With r2SCAN+U, we obtain for Bi2 O5 V1 (space group No. 40) an average volume per atom of 14.0 Å^3/atom.